Simulation summary

## (10-10)-oriented AlCu surface [R-3m], 4.0 Å film
PBEsol results
E_surf: 1.31 J m-2

## W2MoSi6 [Fmmm], (001) surface, 13.6 Å film
rev-vdW-DF2 results
remark: doubtful: it includes the strain energy of another functional's geometry
E_surf: 2.61 J m-2

## CrB-type CaSi [Cmcm], (001) surface, 15.6 Å film
r2SCAN results
remark: doubtful: it includes the strain energy of another functional's geometry
E_surf: 0.76 J m-2

## (001)-oriented NiCu surface [P4/nmm], 14.1 Å film
EAM (force field) results
E_surf: 2.24 J m-2

## (10-10)-oriented Na₂ClBr surface [R-3m], 10.8 Å film
PBE results
E_surf: 0.40 J m-2

## (100)-oriented SnSiO₄ surface [P-42₁m], 8.9 Å film
r²SCAN+D3(BJ)-ATM results
remark: doubtful: it includes the strain energy of another functional's geometry
E_surf: 1.32 J m-2

## (110)-oriented TiAu₄ surface [I4/m], 4.6 Å film
r2SCAN results
E_surf: 1.16 J m-2

## (11-20)-oriented Pb₂SnSe₃ surface [P-3m1], 8.5 Å film
PBEsol results
E_surf: 0.35 J m-2

## (10-10)-oriented HfNbAlC surface [P-3m1], 11.1 Å film
r2SCAN results
remark: doubtful: it includes the strain energy of another functional's geometry
E_surf: 2.74 J m-2

## (10-10)-oriented Hf₂ZrCN₂ surface [P-3m1], 11.2 Å film
PBEsol results
E_surf: 3.10 J m-2

## (11-20)-oriented RuCoNi surface [P3m1], 5.1 Å film
MACE-MPA-0 (machine-learned potential) results
E_surf: 2.38 J m-2

## NaBH4 [P42/nmc], (001) surface, 11.6 Å film
PBEsol+D3(BJ) results
E_surf: 0.32 J m-2

## HfOS [P213], (001) surface, 5.6 Å film
PBE results
remark: doubtful: it includes the strain energy of another functional's geometry
E_surf: 1.25 J m-2

## TaInS2 [P-6m2], (11-20) surface, 6.7 Å film
PBEsol results
remark: doubtful: it includes the strain energy of another functional's geometry
E_surf: 1.24 J m-2

## indium (In) [I-43d], (001)-oriented surface, 5.6 Å film
PET-OMat-S (machine-learned potential) results
E_surf: 0.36 J m-2
experiment: In (I4/mmm): mean surface energy = 0.6 J/m²

## (100)-oriented CoNiSi₂ surface [P2₁], 8.8 Å film
PBE results
E_surf: 1.95 J m-2

## (010)-oriented VCoCu surface [Imm2], 14.0 Å film
r²SCAN+rVV10 results
E_surf: 3.36 J m-2

## (10-11)-oriented SrZn₂Sb₂ surface [P-3m1], 13.8 Å film
r²SCAN+D4 results
remark: doubtful: it includes the strain energy of another functional's geometry
E_surf: 0.71 J m-2

## (100)-oriented tetragonal indium monotelluride surface [I4/mcm], 12.9 Å film
WC results
remark: doubtful: it includes the strain energy of another functional's geometry
E_surf: 0.19 J m-2

## (110)-oriented chalcopyrite silver indium selenide surface, 8.6 Å film
MACE-MPA-0 (machine-learned potential) results
E_surf: 0.28 J m-2

## (100)-oriented TiGeO₄ surface [Pmn2₁], 7.3 Å film
PBEsol results
E_surf: 1.90 J m-2

## (10-10)-oriented hexagonal cadmium sulfide surface, 14.3 Å film
r²SCAN+D4 results
E_surf: 0.52 J m-2

## (110)-oriented CsCl-type ruthenium aluminide surface, 12.6 Å film
PET-OMAD-S (machine-learned potential) results
E_surf: 2.35 J m-2

## (111)-oriented L12 LuGa₃ surface, 4.8 Å film
PBEsol results
E_surf: 1.17 J m-2